Calculated properties

* Bi1 S1 Y1 [#129]: PET-OMAD-S (machine-learned potential) bulk modulus K 70 GPa
* Bi2 O7 Pb2 [#227]: PBEsol cell volume per atom 15 Å3/atom
* Na2SrSe2 [P-3m1], -1% biaxial strain in the (11-20) plane: r2SCAN cell volume per atom 27 Å3/atom
* KGaSiS4 [I-4], I-4 order with 100% unlike pairs: optB88-vdW computed electronic band gap 3.1 eV
* CaIn2Po4 [I422]: r2SCAN cell volume per atom 37 Å3/atom
* Bi2 Cs1 Rb1 Zn2 [#99]: PBEsol (remark: without LO-TO splitting) maximum zone-center phonon frequency (no LO-TO splitting) 150 cm-1
* Co1 Fe7 [#225]: HSE06 density of states within about 0.2 eV of the Fermi energy 0.624 states/eV per atom, spin polarization ratio near the Fermi energy -64.54 %, largest local spin magnetic moment μ_spin 3.132 μB
* Cr1 Mo2 N4 Ru1 [#164], P-3m1 order with 9% unlike pairs: PET-OMat-S (machine-learned potential) E_form -0.2 eV per atom
* C3 Nb2 Ti2 [#166]: r2SCAN E_form -0.8 eV per atom
* S6 Ta1 Te2 W3 [#44]: r2SCAN density of states within about 0.4 eV of the Fermi energy 0.293 states/eV per atom
* C₃HBrTe₃ [#14], at 4 GPa: HSE06+D3(BJ) computed electronic band gap 1.0 eV
* Ag1 Au1 O2 Sr1 [#15]: r2SCAN cell volume per atom 18 Å3/atom
* Gd2 In1 O2 [#139]: PET-OMat-S (machine-learned potential) softest optical mode frequency at q = 0 (negative if unstable) 51.82 cm-1
* IrCo3 [Imm2], +1.6% biaxial strain in the (001) plane: PBEsol density of states within about 0.2 eV of the Fermi energy 1.084 states/eV per atom, average band velocity magnitude at EF 2.792 10⁵ m/s, spin polarization ratio near the Fermi energy -22.73 %, largest local spin magnetic moment μ_spin 1.706 μB, ΔE vs. the undeformed cell 8.907 meV atom⁻¹, mean in-plane normal stress in the tension-positive convention 7.681 GPa
* Ag3BiO4 [Fmm2]: PBEsol lattice parameter a 7.201 Å, lattice parameter b 7.204 Å, c-axis length 10.34 Å, crystal density 7.386 g cm⁻³, average distance from each atom to its closest neighbor 2.146 Å
* SrCa2N2 [P-3m1]: PET-MAD-S 1.6 (machine-learned potential) E_form -0.9 eV per atom
* O2 Si1 [#182], -3% uniaxial strain along [1-100], other dimensions held: MACE-MPA-0 (machine-learned potential) ΔE vs. the undeformed cell 2.815 meV atom⁻¹, uniaxial stress (+ tensile, − compressive) -2.114 GPa
* hexaiodobenzene (C₆I₆), -1.5% biaxial strain in the (001) plane: HSE06+D3 electron effective mass m* 0.61 mₑ
* GeBiTe3 [R-3]: v2-sregTM electron effective mass m* 0.11 mₑ
* Ba2Sr4N3H3 [C2/m], +0.5% biaxial strain in the (010) plane: vdW-DF2 (remark: doubtful) directional harmonic mean hole mass ⟨1/mh*⟩⁻¹ 3.295 mₑ
* Pt2Ge2TeSe [P21]: r2SCAN cell volume per atom 20 Å3/atom
* tetragonal AgInSe₂, +1% biaxial strain in the (110) plane: LAK ΔE vs. the undeformed cell 1.206 meV atom⁻¹, mean in-plane normal stress in the tension-positive convention 0.718 GPa
* Hf3 S1 Se5 [#157]: MACE-MPA-0+D3(BJ) (machine-learned potential) cell volume per atom 23 Å3/atom
* Ba1 Ge2 Ni1 [#63]: r2SCAN cell volume per atom 22 Å3/atom
* Mg2 O3 Sn1 [#10]: MACE-MPA-0 (machine-learned potential) cell volume per atom 13 Å3/atom
* Cu4Ge2TeSSe4 [Cm], -3% biaxial strain in the (010) plane, other dimensions held: HSE06 average distance from each atom to its closest neighbor 2.331 Å, shortest Te nearest-neighbour distance 2.499 Å, maximum first-shell Te–neighbour separation r_max 2.593 Å
* As2 Cd1 Co1 Mg1 O8 [#1], +1.6% biaxial strain in the (001) plane, other dimensions held: r²SCANh computed electronic band gap 2.7 eV
* Al5 Ir1 Ti2 [#12]: optB88-vdW density of states within about 0.2 eV of the Fermi energy 0.532 states/eV per atom
* Bi1 Fe2 Pd9 [#139], at 7.5 GPa: r2SCAN (remark: not the ground state) computed electronic band gap 0.0 eV
* I6 Na1 Ta1 [#12], -1% biaxial strain in the (010) plane: HSE06+D3 computed electronic band gap 1.7 eV
* Ga1 In1 Li2 Se2 Te2 [#1]: r2SCAN cell volume per atom 28 Å3/atom
* Ga5 Lu1 Ni1 [#123], +4.5% biaxial strain in the (001) plane: HSE12s cell volume per atom 18 Å3/atom